Computed values

HSE06 predicts that double perovskite Ba2MgO6U has a calculated band gap of 3.9 eV. r2SCAN gives Ba3O9Sc2U (space group P-3m1) a calculated band gap of 2.0 eV. HSE06 predicts that Fr2Mg2Te3 (space group C2/m) has a calculated band gap of 2.3 eV. HSE06 gives C28H34N4O2 (space group P-1) a calculated band gap of 2.6 eV.